DFT results

Y2FeNiGe4 in Amm2, orthorhombic, (010) facet, film thickness 6.1 Å; MACE-MPA-0 (machine-learned potential) (remark: doubtful: the cells may differ in a second way, such as a distortion that only some of them made, so their differences needn't come from the stated change); surface energy: 1.19 J/m2
Pd3Ag13 in Amm2, orthorhombic; DFT (PBEsol); density of states within about 0.4 eV of the Fermi level: 0.261 states/eV per atom
CaPb4S5 in I4/m, tetragonal, V_S[0] (next to 1 Ca and 5 Pb), 30-atom cell, chemical potentials of the pure elements; DFT (PBEsol); formation energy: 2.46 eV
Mo3Cr4 in I4/mmm; DFT (PBEsol); formation energy: 0.09 eV/atom